Computed values

* NO on the (0001) face of ruthenium precovered by N,N′-dimethylacetamidinate at 3.1 per nm², 1.59 nm² cell, Me-amd: N,N'-dimethylacetamidinate: rev-vdW-DF2 (remark: the layer rearranges into a higher form than its reference, and a lower one may exist) shortest interfacial N–Ru bond, adsorbate N to surface Ru 2.04 angstrom, d_N–O of the adsorbed species 1.26 angstrom